Within RPBE//rev-vdW-DF2, adsorbed WF₆ on tetragonal WSi₂(112) (Si termination, 7.2 H/nm² preadsorbed) (A = 1.24 nm²) (remark: the same calculation in rev-vdW-DF2 missed its lab check on clean surfaces; the layer rearranges into a higher form than its reference, and a lower one may exist) is found to have an adsorption energy (negative if bound) of 0.21 eV and a change in adsorption energy from the clean surface (positive if weaker) of 0.48 eV.

Ta(NtBu)(NEt2)3 adsorbed on a free monolayer of WSe2 (undissociated, 0.66 molecules/nm²) was studied in rev-vdW-DF2//r²SCAN+rVV10 (remark: not checked against measurements), where its adsorption energy (negative if bound) equals -0.92 eV.